Within r2SCAN+U, WV2ZnO6 (space group R3) is found to have a formation energy per atom of -2.11 eV atom⁻¹.